Simulation summary

Calculations on a film, in (0001) orientation, of TaMo₄ (about 14 Å thick ({111} on the underlying cubic axes), with W for the outermost Mo) with LDA yield a density of states within about 0.2 eV of the Fermi energy of 0.710 states/eV per atom.
With PW91, we obtain for the (110) surface of B2 CoFe (space group Pm-3m) (11.9 Å film) a density of states within about 0.2 eV of the Fermi energy of 0.665 states/eV per atom, a near-E_F spin polarization of -51.79 % and a largest local magnetic moment (spin contribution) of 2.854 μB.